hybrid DFT (HSE06) gives the Ti_i defect in m-zirconia (in the lowest-lying minimum on its diffusion path) (remark: not checked against measurements) a trace of the relaxation volume tensor for q = +2, EF at the VBM of 6.9 Å³ and a charge-state +2 relaxation volume, Fermi level pinned to the conduction band edge of 5.8 Å³.